With revTPSS, we obtain for Mg5CdTe2SSe3 in Pmm2 (remark: doubtful: it includes the strain energy of another functional's geometry) an energy of mixing from Mg5CdS3Se3 and Mg5CdTe3Se3 in the Pmm2 structure of 14.41 meV/atom.